DFT results

Si(NCO)<sub>4</sub>(g) dissociating to Si(NCO)<sub>3</sub>(g) and NCO(g) by B2GP-PLYP-D3(BJ)//ωB97X-D3(BJ) (remark: not checked against measurements) → bond cleavage energy at 0 K 5.42 eV
gas-phase dissociation Rh(thd)(CO) → Rh(thd) + CO, thd: 2,2,6,6-tetramethyl-3,5-heptanedionato by B2GP-PLYP-D3(BJ)//ωB97X-D3(BJ) (remark: not checked against measurements; a ground state's spin is unsure) → bond cleavage energy at 0 K 2.55 eV
the gas-phase dissociation AuMe → Au + CH3 by ωB97M-V//ωB97X-D3(BJ) (remark: not checked against measurements) → bond cleavage energy at 0 K 2.51 eV
removal of one iodine atom from an isolated SiBr<sub>3</sub>I molecule to leave SiBr<sub>3</sub> by r²SCAN-D4//ωB97X-D3(BJ) (remark: not checked against measurements) → bond cleavage energy at 0 K 2.82 eV